DFT results

Formula & System & Method & Remark & Oxygen-17 quadrupolar coupling C_Q [MHz] & Quadrupolar asymmetry parameter η_Q \\
\hline
low-density a-InGaZnO4 model with ρ = 5.24 g·cm⁻³ & O atom (bonded to 2 In and 1 Ga at 1.85 to 2.08 Å), quenched structure 6, no defects & r²SCAN & such values missed their lab check; a learned potential made the glass & 4.49 & 0.54 \\